Task: estimate the r²SCAN+rVV10 result for FrIr2B2 (I4/mmm).
Answer: density 10.02 g/cm³, energy above competing phases -31 meV/atom and states at Fermi level 0.27 per eV per atom